Relaxed structures from a DFT study of SiMe2(NMe2)2 adsorbed on fluorinated anatase TiO2(101), with 5.2 terminal F and 5.2 bridging F per nm²

They can include metastable forms and reference structures, such as a clean host or a free molecule. Learned potentials proposed many of the starting structures, and made any amorphous part.

A slab (C6F24H18N2O84SiTi48), relaxed in r2SCAN+rVV10 with the first 42 atoms held:
183
Lattice="11.3252 0 0 0 10.2475 0 0 0 36" pbc="T T F"
F 3.767 3.546 5.002
F 7.538 3.544 5.002
F 11.314 3.545 5
F 1.879 8.669 5.002
F 5.65 8.667 5.001
F 9.429 8.669 5.001
F 3.764 1.224 6.089
F 7.542 1.224 6.09
F 11.317 1.224 6.089
F 1.877 6.347 6.089
F 5.652 6.347 6.089
F 9.429 6.348 6.089
Ti 3.766 3.128 6.697
Ti 7.542 3.128 6.697
Ti 11.317 3.127 6.695
Ti 1.878 8.25 6.697
Ti 5.652 8.25 6.696
Ti 9.428 8.251 6.696
O 1.878 3.411 6.979
O 5.653 3.412 6.982
O 9.428 3.411 6.98
O 3.765 8.535 6.982
O 7.541 8.535 6.98
O 11.316 8.536 6.98
O 3.765 4.921 7.495
O 7.541 4.921 7.494
O 11.316 4.92 7.494
O 1.878 10.044 7.495
O 5.653 10.044 7.493
O 9.428 10.045 7.494
Ti 3.766 0.142 7.724
Ti 7.541 0.141 7.724
Ti 11.317 0.142 7.724
Ti 1.879 5.265 7.725
Ti 5.654 5.265 7.725
Ti 9.43 5.266 7.725
O 3.767 1.957 8.402
O 7.542 1.957 8.403
O 11.316 1.958 8.403
O 1.879 7.081 8.402
O 5.655 7.081 8.403
O 9.43 7.081 8.403
O 1.878 4.924 9.571
O 5.653 4.924 9.571
O 9.429 4.924 9.57
O 3.766 10.048 9.571
O 7.54 10.047 9.57
O 11.316 10.048 9.571
Ti 3.766 1.677 10.265
Ti 7.541 1.679 10.265
Ti 11.317 1.677 10.265
Ti 1.879 6.801 10.265
Ti 5.653 6.801 10.265
Ti 9.429 6.802 10.265
O 1.879 2.023 10.465
O 5.654 2.023 10.465
O 9.429 2.023 10.465
O 3.766 7.147 10.464
O 7.542 7.147 10.464
O 11.317 7.147 10.465
O 3.766 3.507 11.036
O 7.541 3.507 11.035
O 11.317 3.507 11.036
O 1.879 8.631 11.038
O 5.654 8.631 11.037
O 9.429 8.631 11.037
Ti 1.879 3.857 11.217
Ti 5.653 3.857 11.216
Ti 9.429 3.856 11.214
Ti 3.766 8.982 11.217
Ti 7.541 8.982 11.213
Ti 11.317 8.982 11.216
O 3.765 0.59 11.91
O 7.542 0.591 11.909
O 11.318 0.59 11.911
O 1.879 5.714 11.91
O 5.653 5.714 11.909
O 9.43 5.714 11.908
O 1.878 3.555 13.104
O 5.654 3.556 13.103
O 9.43 3.555 13.102
O 3.766 8.68 13.105
O 7.541 8.68 13.102
O 11.316 8.68 13.105
Ti 3.766 0.287 13.775
Ti 7.54 0.292 13.773
Ti 11.318 0.288 13.775
Ti 1.88 5.411 13.775
Ti 5.653 5.413 13.773
Ti 9.43 5.415 13.771
O 1.879 0.641 13.976
O 5.653 0.641 13.973
O 9.43 0.642 13.973
O 3.766 5.766 13.975
O 7.541 5.768 13.97
O 11.317 5.765 13.975
O 3.766 2.121 14.555
O 7.541 2.121 14.555
O 11.317 2.121 14.557
O 1.879 7.245 14.555
O 5.653 7.245 14.557
O 9.43 7.245 14.555
Ti 1.879 2.465 14.742
Ti 5.652 2.465 14.739
Ti 9.429 2.463 14.734
Ti 3.766 7.59 14.742
Ti 7.542 7.592 14.729
Ti 11.318 7.589 14.737
O 5.654 4.35 15.434
O 1.883 4.351 15.438
O 9.426 4.351 15.431
O 3.766 9.476 15.44
O 7.543 9.477 15.433
O 11.317 9.474 15.44
O 1.882 2.194 16.627
O 5.649 2.194 16.624
O 9.431 2.196 16.621
O 3.76 7.32 16.626
O 7.542 7.323 16.617
O 11.32 7.317 16.625
Ti 1.884 4.028 17.261
Ti 5.651 4.034 17.258
Ti 9.432 4.038 17.25
Ti 3.764 9.156 17.263
Ti 7.538 9.169 17.257
Ti 11.32 9.157 17.263
O 3.765 4.37 17.518
O 7.542 4.369 17.515
O 11.32 4.378 17.503
O 1.879 9.496 17.522
O 5.652 9.501 17.516
O 9.43 9.496 17.52
O 7.543 0.765 18.029
O 11.316 0.757 18.044
O 5.652 5.885 18.018
O 9.428 5.884 18.033
O 3.766 0.758 18.059
O 1.882 5.879 18.059
Ti 1.88 1.043 18.326
Ti 5.651 1.046 18.313
Ti 9.432 1.042 18.302
Ti -0.001 6.166 18.298
Ti 3.772 6.168 18.317
Ti 7.542 6.176 18.274
F 1.867 2.946 18.928
F 5.654 2.954 18.923
F 9.452 2.955 18.915
F 3.771 8.068 18.925
F 7.535 8.08 18.912
F 11.316 8.066 18.926
F 1.864 0.63 20.034
F 5.688 0.65 20.029
F 9.409 0.656 20.027
F 11.285 5.741 20.018
F 3.806 5.752 20.029
F 7.513 5.779 20.001
H 7.751 3.347 20.577
H 9.54 7.544 20.814
H 10.2 3.663 21.162
H 7.929 7.699 21.536
C 7.51 3.373 21.644
C 8.995 7.741 21.745
H 6.543 3.856 21.763
H 7.428 2.33 21.979
H 9.252 8.761 22.055
C 9.861 3.514 22.193
H 6.22 6.205 22.206
H 0.081 6.619 22.286
H 9.865 2.434 22.385
N 8.536 4.059 22.395
N 9.363 6.804 22.786
H 10.583 3.992 22.856
C 10.765 6.888 23.134
C 6.558 6.051 23.231
Si 8.331 5.516 23.336
H 11.019 7.916 23.422
H 5.906 5.303 23.688
H 6.42 6.987 23.777
H 11.001 6.232 23.971
H 9.798 4.596 25.144
C 8.841 5.116 25.084
H 8.093 4.459 25.533
H 8.908 6.019 25.696

A slab (C6F24H18N2O84SiTi48), relaxed in r2SCAN+rVV10 with the first 42 atoms held:
183
Lattice="11.3252 0 0 0 10.2475 0 0 0 36" pbc="T T F"
F 3.767 3.546 5.002
F 7.538 3.544 5.002
F 11.314 3.545 5
F 1.879 8.669 5.002
F 5.65 8.667 5.001
F 9.429 8.669 5.001
F 3.764 1.224 6.089
F 7.542 1.224 6.09
F 11.317 1.224 6.089
F 1.877 6.347 6.089
F 5.652 6.347 6.089
F 9.429 6.348 6.089
Ti 3.766 3.128 6.697
Ti 7.542 3.128 6.697
Ti 11.317 3.127 6.695
Ti 1.878 8.25 6.697
Ti 5.652 8.25 6.696
Ti 9.428 8.251 6.696
O 1.878 3.411 6.979
O 5.653 3.412 6.982
O 9.428 3.411 6.98
O 3.765 8.535 6.982
O 7.541 8.535 6.98
O 11.316 8.536 6.98
O 3.765 4.921 7.495
O 7.541 4.921 7.494
O 11.316 4.92 7.494
O 1.878 10.044 7.495
O 5.653 10.044 7.493
O 9.428 10.045 7.494
Ti 3.766 0.142 7.724
Ti 7.541 0.141 7.724
Ti 11.317 0.142 7.724
Ti 1.879 5.265 7.725
Ti 5.654 5.265 7.725
Ti 9.43 5.266 7.725
O 3.767 1.957 8.402
O 7.542 1.957 8.403
O 11.316 1.958 8.403
O 1.879 7.081 8.402
O 5.655 7.081 8.403
O 9.43 7.081 8.403
O 1.878 4.924 9.57
O 5.654 4.924 9.57
O 9.429 4.924 9.571
O 3.767 10.048 9.57
O 7.541 10.047 9.57
O 11.316 10.048 9.57
Ti 3.767 1.678 10.265
Ti 7.542 1.677 10.265
Ti 11.316 1.678 10.265
Ti 1.879 6.801 10.265
Ti 5.655 6.802 10.266
Ti 9.429 6.801 10.266
O 1.879 2.023 10.464
O 5.654 2.023 10.465
O 9.429 2.022 10.466
O 3.767 7.147 10.464
O 7.542 7.146 10.465
O 11.317 7.147 10.465
O 3.766 3.507 11.035
O 7.542 3.507 11.035
O 11.317 3.507 11.036
O 1.879 8.631 11.035
O 5.654 8.631 11.036
O 9.429 8.631 11.036
Ti 1.879 3.857 11.216
Ti 5.654 3.857 11.215
Ti 9.429 3.857 11.217
Ti 3.767 8.981 11.214
Ti 7.542 8.981 11.217
Ti 11.317 8.982 11.216
O 3.766 0.591 11.909
O 7.542 0.59 11.91
O 11.317 0.59 11.91
O 1.879 5.714 11.909
O 5.655 5.714 11.909
O 9.43 5.714 11.91
O 1.879 3.555 13.102
O 5.654 3.555 13.102
O 9.43 3.556 13.103
O 3.767 8.68 13.102
O 7.542 8.68 13.103
O 11.317 8.68 13.104
Ti 3.766 0.29 13.772
Ti 7.542 0.288 13.774
Ti 11.317 0.289 13.774
Ti 1.879 5.413 13.774
Ti 5.656 5.413 13.774
Ti 9.43 5.411 13.774
O 1.879 0.642 13.973
O 5.654 0.642 13.973
O 9.43 0.64 13.975
O 3.767 5.765 13.974
O 7.543 5.766 13.974
O 11.317 5.765 13.975
O 3.767 2.122 14.555
O 7.542 2.121 14.552
O 11.317 2.121 14.554
O 1.879 7.245 14.553
O 5.655 7.245 14.554
O 9.43 7.245 14.555
Ti 1.879 2.466 14.738
Ti 5.655 2.466 14.735
Ti 9.429 2.464 14.74
Ti 3.767 7.588 14.735
Ti 7.543 7.589 14.74
Ti 11.317 7.589 14.739
O 9.429 4.349 15.436
O 1.878 4.351 15.435
O 5.657 4.35 15.433
O 3.765 9.476 15.434
O 7.541 9.475 15.437
O 11.319 9.475 15.437
O 1.877 2.196 16.624
O 5.657 2.195 16.62
O 9.429 2.193 16.622
O 3.767 7.32 16.619
O 7.544 7.32 16.623
O 11.318 7.32 16.623
Ti 1.878 4.038 17.26
Ti 5.659 4.035 17.258
Ti 9.427 4.027 17.259
Ti 3.766 9.163 17.255
Ti 7.543 9.157 17.261
Ti 11.315 9.161 17.261
O 3.768 4.376 17.504
O 7.543 4.371 17.514
O 11.315 4.373 17.512
O 1.879 9.497 17.522
O 5.654 9.498 17.515
O 9.429 9.498 17.515
O 3.766 0.761 18.032
O 7.542 0.759 18.045
O 11.318 0.759 18.046
O 1.879 5.884 18.041
O 5.658 5.883 18.035
O 9.428 5.882 18.039
Ti 5.656 1.049 18.299
Ti 9.428 1.042 18.322
Ti 1.879 1.051 18.304
Ti 3.769 6.166 18.294
Ti 7.544 6.168 18.313
Ti 11.309 6.166 18.302
F 9.431 2.943 18.923
F 1.883 2.956 18.92
F 5.649 2.951 18.917
F 3.771 8.073 18.916
F 7.54 8.068 18.923
F 11.308 8.073 18.921
F 5.641 0.641 20.019
F 9.429 0.62 20.029
F 1.896 0.654 20.027
F 7.542 5.744 20.022
F 3.775 5.75 20.011
F 11.324 5.76 20.02
H 1.782 7.509 20.643
H 5.224 8.557 20.89
H 2.555 8.964 21.295
H 5.83 6.979 21.393
C 2.011 8.058 21.56
C 5.573 7.98 21.747
H 1.996 5.384 21.881
H 1.049 8.353 22.004
H 6.489 8.448 22.116
H 5.19 0.259 22.386
H 3.52 0.839 22.439
N 2.779 7.234 22.463
C 2.144 5.982 22.788
C 4.338 0.416 23.042
Si 4.29 7.842 23.074
H 1.152 6.146 23.229
H 2.749 5.409 23.488
N 3.945 9.432 23.692
H 4.61 1.167 23.794
H 5.054 5.714 24.07
H 1.944 9.987 24.097
C 4.846 6.717 24.449
C 2.841 9.607 24.609
H 5.772 7.106 24.876
H 2.579 8.661 25.086
H 4.115 6.63 25.255
H 3.103 0.081 25.392

A slab (C6F24H18N2O84SiTi48), relaxed in r2SCAN+rVV10 with the first 42 atoms held:
183
Lattice="11.3252 0 0 0 10.2475 0 0 0 36" pbc="T T F"
F 3.767 3.546 5.002
F 7.538 3.544 5.002
F 11.314 3.545 5
F 1.879 8.669 5.002
F 5.65 8.667 5.001
F 9.429 8.669 5.001
F 3.764 1.224 6.089
F 7.542 1.224 6.09
F 11.317 1.224 6.089
F 1.877 6.347 6.089
F 5.652 6.347 6.089
F 9.429 6.348 6.089
Ti 3.766 3.128 6.697
Ti 7.542 3.128 6.697
Ti 11.317 3.127 6.695
Ti 1.878 8.25 6.697
Ti 5.652 8.25 6.696
Ti 9.428 8.251 6.696
O 1.878 3.411 6.979
O 5.653 3.412 6.982
O 9.428 3.411 6.98
O 3.765 8.535 6.982
O 7.541 8.535 6.98
O 11.316 8.536 6.98
O 3.765 4.921 7.495
O 7.541 4.921 7.494
O 11.316 4.92 7.494
O 1.878 10.044 7.495
O 5.653 10.044 7.493
O 9.428 10.045 7.494
Ti 3.766 0.142 7.724
Ti 7.541 0.141 7.724
Ti 11.317 0.142 7.724
Ti 1.879 5.265 7.725
Ti 5.654 5.265 7.725
Ti 9.43 5.266 7.725
O 3.767 1.957 8.402
O 7.542 1.957 8.403
O 11.316 1.958 8.403
O 1.879 7.081 8.402
O 5.655 7.081 8.403
O 9.43 7.081 8.403
O 1.878 4.924 9.571
O 5.653 4.924 9.571
O 9.429 4.924 9.57
O 3.766 10.048 9.57
O 7.54 10.048 9.57
O 11.316 10.048 9.57
Ti 3.766 1.677 10.265
Ti 7.541 1.678 10.265
Ti 11.316 1.678 10.265
Ti 1.878 6.801 10.265
Ti 5.653 6.802 10.266
Ti 9.429 6.801 10.266
O 1.879 2.023 10.465
O 5.654 2.023 10.465
O 9.429 2.023 10.465
O 3.766 7.147 10.464
O 7.541 7.147 10.465
O 11.316 7.147 10.465
O 3.766 3.507 11.035
O 7.541 3.507 11.035
O 11.316 3.507 11.036
O 1.878 8.631 11.036
O 5.653 8.631 11.036
O 9.429 8.631 11.036
Ti 1.879 3.857 11.217
Ti 5.654 3.857 11.215
Ti 9.429 3.857 11.216
Ti 3.766 8.981 11.217
Ti 7.541 8.981 11.215
Ti 11.317 8.982 11.216
O 3.766 0.59 11.909
O 7.542 0.591 11.909
O 11.317 0.59 11.91
O 1.879 5.714 11.91
O 5.653 5.714 11.909
O 9.429 5.714 11.909
O 1.878 3.556 13.103
O 5.654 3.555 13.102
O 9.428 3.555 13.103
O 3.765 8.68 13.103
O 7.541 8.68 13.102
O 11.316 8.68 13.104
Ti 3.765 0.288 13.774
Ti 7.541 0.291 13.772
Ti 11.316 0.289 13.774
Ti 1.878 5.412 13.774
Ti 5.652 5.413 13.774
Ti 9.429 5.413 13.774
O 1.878 0.64 13.975
O 5.654 0.642 13.973
O 9.429 0.643 13.973
O 3.765 5.766 13.974
O 7.541 5.765 13.974
O 11.316 5.766 13.974
O 3.766 2.121 14.552
O 7.541 2.122 14.555
O 11.316 2.121 14.554
O 1.878 7.245 14.555
O 5.653 7.245 14.553
O 9.429 7.245 14.554
Ti 1.879 2.464 14.741
Ti 5.653 2.466 14.735
Ti 9.429 2.466 14.738
Ti 3.765 7.589 14.74
Ti 7.541 7.589 14.735
Ti 11.316 7.59 14.739
O 1.879 4.35 15.436
O 5.651 4.35 15.434
O 9.431 4.351 15.435
O 3.767 9.475 15.437
O 7.543 9.476 15.434
O 11.314 9.476 15.437
O 1.879 2.193 16.622
O 5.651 2.195 16.62
O 9.431 2.196 16.624
O 3.764 7.32 16.623
O 7.54 7.32 16.62
O 11.316 7.32 16.623
Ti 1.88 4.028 17.259
Ti 5.649 4.036 17.258
Ti 9.43 4.038 17.26
Ti 3.765 9.157 17.261
Ti 7.542 9.164 17.255
Ti 11.318 9.161 17.261
O 3.765 4.371 17.512
O 7.54 4.376 17.504
O 11.318 4.373 17.513
O 1.879 9.498 17.516
O 5.653 9.498 17.516
O 9.429 9.498 17.522
O 3.766 0.76 18.044
O 7.542 0.761 18.033
O 11.316 0.76 18.047
O 1.879 5.882 18.039
O 5.65 5.883 18.037
O 9.429 5.885 18.039
Ti 1.88 1.043 18.322
Ti 5.652 1.05 18.299
Ti 9.43 1.051 18.304
Ti 3.764 6.168 18.313
Ti 7.539 6.166 18.294
Ti 11.324 6.167 18.302
F 1.879 2.943 18.923
F 5.658 2.952 18.917
F 9.424 2.956 18.92
F 3.767 8.068 18.923
F 7.538 8.074 18.916
F 11.324 8.073 18.921
F 1.88 0.62 20.029
F 5.666 0.643 20.019
F 9.412 0.654 20.027
F 3.762 5.741 20.022
F 7.536 5.751 20.012
F 11.305 5.762 20.02
H 9.525 7.533 20.672
H 6.064 8.563 20.877
H 8.715 8.977 21.304
H 5.46 6.979 21.363
C 9.267 8.08 21.584
C 5.704 7.979 21.725
H 9.314 5.409 21.902
H 10.215 8.391 22.048
H 4.78 8.441 22.082
H 6.043 0.255 22.401
H 7.709 0.847 22.45
N 8.493 7.247 22.471
C 9.136 6.002 22.807
C 6.896 0.415 23.054
Si 6.971 7.842 23.068
H 10.117 6.177 23.272
H 8.524 5.418 23.49
N 7.3 9.431 23.697
H 6.621 1.16 23.811
H 6.208 5.702 24.041
H 9.299 9.99 24.104
C 6.405 6.705 24.429
C 8.403 9.609 24.616
H 5.471 7.085 24.846
H 8.667 8.664 25.092
H 7.126 6.619 25.244
H 8.138 0.082 25.398

A slab (C6F24H18N2O84SiTi48), relaxed in r2SCAN+rVV10 with the first 42 atoms held:
183
Lattice="11.3252 0 0 0 10.2475 0 0 0 36" pbc="T T F"
F 3.767 3.546 5.002
F 7.538 3.544 5.002
F 11.314 3.545 5
F 1.879 8.669 5.002
F 5.65 8.667 5.001
F 9.429 8.669 5.001
F 3.764 1.224 6.089
F 7.542 1.224 6.09
F 11.317 1.224 6.089
F 1.877 6.347 6.089
F 5.652 6.347 6.089
F 9.429 6.348 6.089
Ti 3.766 3.128 6.697
Ti 7.542 3.128 6.697
Ti 11.317 3.127 6.695
Ti 1.878 8.25 6.697
Ti 5.652 8.25 6.696
Ti 9.428 8.251 6.696
O 1.878 3.411 6.979
O 5.653 3.412 6.982
O 9.428 3.411 6.98
O 3.765 8.535 6.982
O 7.541 8.535 6.98
O 11.316 8.536 6.98
O 3.765 4.921 7.495
O 7.541 4.921 7.494
O 11.316 4.92 7.494
O 1.878 10.044 7.495
O 5.653 10.044 7.493
O 9.428 10.045 7.494
Ti 3.766 0.142 7.724
Ti 7.541 0.141 7.724
Ti 11.317 0.142 7.724
Ti 1.879 5.265 7.725
Ti 5.654 5.265 7.725
Ti 9.43 5.266 7.725
O 3.767 1.957 8.402
O 7.542 1.957 8.403
O 11.316 1.958 8.403
O 1.879 7.081 8.402
O 5.655 7.081 8.403
O 9.43 7.081 8.403
O 1.878 4.924 9.57
O 5.653 4.924 9.571
O 9.429 4.924 9.57
O 3.766 10.048 9.57
O 7.54 10.047 9.571
O 11.316 10.048 9.57
Ti 3.767 1.677 10.265
Ti 7.541 1.677 10.265
Ti 11.316 1.679 10.265
Ti 1.879 6.802 10.265
Ti 5.654 6.801 10.265
Ti 9.428 6.802 10.266
O 1.879 2.023 10.465
O 5.654 2.023 10.465
O 9.428 2.022 10.465
O 3.766 7.147 10.464
O 7.541 7.147 10.465
O 11.316 7.147 10.465
O 3.767 3.507 11.035
O 7.541 3.507 11.035
O 11.316 3.507 11.033
O 1.879 8.631 11.035
O 5.654 8.63 11.036
O 9.429 8.631 11.037
Ti 1.879 3.857 11.215
Ti 5.654 3.857 11.218
Ti 9.428 3.857 11.215
Ti 3.767 8.981 11.216
Ti 7.541 8.982 11.218
Ti 11.316 8.982 11.214
O 3.768 0.59 11.909
O 7.541 0.59 11.91
O 11.317 0.591 11.909
O 1.879 5.714 11.909
O 5.654 5.714 11.91
O 9.428 5.713 11.909
O 1.877 3.555 13.101
O 5.655 3.556 13.104
O 9.43 3.554 13.1
O 3.766 8.679 13.103
O 7.54 8.68 13.105
O 11.317 8.68 13.102
Ti 3.768 0.288 13.773
Ti 7.541 0.287 13.775
Ti 11.316 0.291 13.774
Ti 1.88 5.413 13.773
Ti 5.654 5.412 13.775
Ti 9.427 5.412 13.773
O 1.879 0.641 13.973
O 5.654 0.639 13.977
O 9.429 0.642 13.972
O 3.767 5.767 13.973
O 7.54 5.766 13.974
O 11.316 5.764 13.974
O 3.768 2.121 14.551
O 7.541 2.121 14.552
O 11.317 2.121 14.555
O 1.879 7.245 14.555
O 5.654 7.246 14.556
O 9.428 7.245 14.552
Ti 1.881 2.465 14.733
Ti 5.654 2.465 14.742
Ti 9.428 2.465 14.736
Ti 3.767 7.589 14.741
Ti 7.54 7.589 14.743
Ti 11.315 7.59 14.73
O 1.889 4.349 15.432
O 9.421 4.349 15.431
O 5.65 4.351 15.439
O 3.766 9.475 15.436
O 7.548 9.475 15.44
O 11.314 9.476 15.436
O 1.885 2.194 16.619
O 5.655 2.194 16.624
O 9.423 2.194 16.621
O 3.77 7.32 16.626
O 7.538 7.318 16.625
O 11.313 7.32 16.616
Ti 1.885 4.034 17.256
Ti 5.653 4.028 17.262
Ti 9.422 4.037 17.256
Ti 3.77 9.161 17.26
Ti 7.542 9.156 17.264
Ti 11.316 9.163 17.26
O 3.768 4.371 17.522
O 7.537 4.372 17.514
O 11.317 4.375 17.487
O 1.88 9.498 17.515
O 5.656 9.498 17.515
O 9.43 9.493 17.529
O 3.767 0.76 18.044
O 7.543 0.758 18.05
O 11.317 0.762 18.027
O 1.88 5.883 18.026
O 9.425 5.884 18.026
O 5.653 5.88 18.058
Ti 1.88 1.048 18.298
Ti 5.656 1.041 18.323
Ti 9.429 1.052 18.305
Ti 3.769 6.17 18.313
Ti 7.539 6.166 18.317
Ti 11.319 6.163 18.268
F 5.656 2.941 18.925
F 1.867 2.951 18.916
F 9.438 2.96 18.915
F 0.008 8.063 18.915
F 3.768 8.078 18.923
F 7.533 8.066 18.926
F 1.867 0.638 20.017
F 5.649 0.618 20.029
F 9.451 0.67 20.027
F 7.569 5.742 20.027
F 11.303 5.728 19.987
F 3.73 5.778 20.031
H 9.746 7.456 20.815
H 2.1 8.537 20.906
H 1.271 7.02 21.322
H 9.212 9.029 21.402
C 1.762 7.901 21.731
C 9.401 7.996 21.696
H 8.453 7.553 22.011
H 9.586 5.418 22.175
H 11.133 4.574 22.304
H 2.66 7.569 22.274
H 1.83 0.227 22.379
N 0.866 8.632 22.601
C 10.378 5.139 22.866
Si 10.652 7.959 23.06
C 1.471 9.812 23.174
N 10.955 6.305 23.498
H 9.957 4.466 23.625
H 0.76 0.112 23.788
H 1.562 5.526 23.841
H 2.34 9.551 23.795
H 9.835 9.957 24.281
C 0.726 5.99 24.385
C 10.041 8.916 24.54
H 1.103 6.893 24.869
H 9.104 8.472 24.881
H 0.407 5.286 25.163
H 10.742 8.904 25.376

A slab (C6F24H18N2O84SiTi48), relaxed in r2SCAN+rVV10 with the first 42 atoms held:
183
Lattice="11.3252 0 0 0 10.2475 0 0 0 36" pbc="T T F"
F 3.767 3.546 5.002
F 7.538 3.544 5.002
F 11.314 3.545 5
F 1.879 8.669 5.002
F 5.65 8.667 5.001
F 9.429 8.669 5.001
F 3.764 1.224 6.089
F 7.542 1.224 6.09
F 11.317 1.224 6.089
F 1.877 6.347 6.089
F 5.652 6.347 6.089
F 9.429 6.348 6.089
Ti 3.766 3.128 6.697
Ti 7.542 3.128 6.697
Ti 11.317 3.127 6.695
Ti 1.878 8.25 6.697
Ti 5.652 8.25 6.696
Ti 9.428 8.251 6.696
O 1.878 3.411 6.979
O 5.653 3.412 6.982
O 9.428 3.411 6.98
O 3.765 8.535 6.982
O 7.541 8.535 6.98
O 11.316 8.536 6.98
O 3.765 4.921 7.495
O 7.541 4.921 7.494
O 11.316 4.92 7.494
O 1.878 10.044 7.495
O 5.653 10.044 7.493
O 9.428 10.045 7.494
Ti 3.766 0.142 7.724
Ti 7.541 0.141 7.724
Ti 11.317 0.142 7.724
Ti 1.879 5.265 7.725
Ti 5.654 5.265 7.725
Ti 9.43 5.266 7.725
O 3.767 1.957 8.402
O 7.542 1.957 8.403
O 11.316 1.958 8.403
O 1.879 7.081 8.402
O 5.655 7.081 8.403
O 9.43 7.081 8.403
O 1.876 4.925 9.569
O 5.654 4.928 9.564
O 9.431 4.925 9.57
O 3.766 10.047 9.566
O 7.54 10.046 9.566
O 11.315 10.048 9.569
Ti 3.766 1.677 10.265
Ti 7.542 1.676 10.266
Ti 11.316 1.675 10.264
Ti 1.877 6.798 10.265
Ti 5.653 6.806 10.264
Ti 9.428 6.797 10.265
O 1.878 2.018 10.469
O 5.654 2.019 10.47
O 9.43 2.018 10.47
O 3.763 7.145 10.465
O 7.543 7.145 10.464
O 11.315 7.141 10.471
O 3.763 3.509 11.022
O 7.545 3.508 11.024
O 11.316 3.509 11.022
O 1.876 8.632 11.026
O 5.653 8.634 11.029
O 9.43 8.631 11.027
Ti 1.878 3.853 11.225
Ti 5.654 3.858 11.214
Ti 9.43 3.853 11.226
Ti 3.763 8.98 11.219
Ti 7.543 8.98 11.218
Ti 11.315 8.979 11.224
O 3.758 0.586 11.903
O 7.55 0.583 11.902
O 11.316 0.588 11.911
O 1.875 5.709 11.913
O 5.654 5.727 11.897
O 9.425 5.709 11.915
O 1.865 3.549 13.1
O 9.447 3.549 13.103
O 5.656 3.578 13.072
O 3.757 8.677 13.095
O 7.549 8.674 13.098
O 11.314 8.676 13.101
Ti 3.767 0.283 13.774
Ti 7.542 0.281 13.774
Ti 11.316 0.283 13.778
Ti 1.875 5.404 13.78
Ti 5.652 5.422 13.764
Ti 9.428 5.401 13.781
O 1.874 0.63 13.978
O 5.655 0.619 13.954
O 9.434 0.627 13.98
O 3.76 5.764 13.974
O 7.543 5.763 13.983
O 11.312 5.755 13.988
O 3.761 2.122 14.505
O 7.551 2.125 14.485
O 5.654 7.257 14.528
O 11.313 2.109 14.585
O 1.873 7.24 14.553
O 9.427 7.24 14.554
Ti 5.658 2.45 14.719
Ti 3.762 7.587 14.746
Ti 7.542 7.592 14.745
Ti 1.884 2.449 14.753
Ti 9.422 2.446 14.758
Ti 11.312 7.584 14.756
O 1.867 4.329 15.435
O 9.419 4.324 15.443
O 5.644 4.367 15.407
O 3.761 9.478 15.435
O 7.552 9.483 15.442
O 11.313 9.469 15.437
O 5.692 2.189 16.518
O 1.935 2.166 16.628
O 9.348 2.155 16.64
O 3.787 7.315 16.605
O 7.527 7.324 16.621
O 11.309 7.325 16.622
Ti 5.644 3.918 17.196
Ti 1.879 4.019 17.267
Ti 9.407 4.021 17.276
Ti 3.823 9.165 17.267
Ti 7.489 9.155 17.275
Ti 11.324 9.197 17.272
O 3.771 4.343 17.491
O 7.511 4.324 17.534
O 11.306 4.337 17.519
O 5.663 9.449 17.471
O 1.896 9.545 17.486
O 9.412 9.552 17.506
O 11.323 0.78 18.034
O 1.872 5.853 18.01
O 5.646 5.875 18.03
O 9.411 5.852 18.009
O 3.833 0.72 18.225
Ti 1.952 1.027 18.332
Ti 9.46 1.029 18.338
Ti 3.782 6.138 18.284
Ti 7.497 6.138 18.297
Ti 11.307 6.154 18.279
O 7.468 0.674 18.372
Ti 5.687 0.83 18.944
F 5.553 2.8 18.858
F 1.905 2.94 18.929
F 9.417 2.946 18.934
F 3.655 8.025 18.885
F 7.579 8.036 18.913
F 11.317 8.087 18.894
F 3.782 5.71 20
F 7.516 5.729 20.016
F 11.302 5.786 19.997
F 5.369 9.647 19.958
F 1.829 0.621 20.051
F 9.611 0.653 20.064
H 7.076 3.228 20.375
H 4.612 3.174 20.788
N 5.965 1.541 21.056
H 3.834 1.593 21.078
H 8.037 1.969 21.172
C 7.088 2.503 21.186
C 4.676 2.238 21.338
H 7.094 8.409 21.305
H 3.313 8.675 21.434
H 8.265 9.719 21.358
H 4.916 7.95 21.58
C 7.453 9.241 21.908
H 7.005 3.059 22.122
C 4.136 8.471 22.129
Si 6.127 0.195 22.367
H 4.599 2.472 22.404
N 4.641 9.692 22.741
H 7.878 8.836 22.83
H 3.762 7.799 22.91
H 2.757 0.377 23.022
C 3.639 0.059 23.594
H 7.727 1.425 23.802
C 6.674 1.149 23.884
H 4.041 0.929 24.113
H 6.114 2.059 24.103
H 3.299 9.593 24.353
H 6.575 0.485 24.745
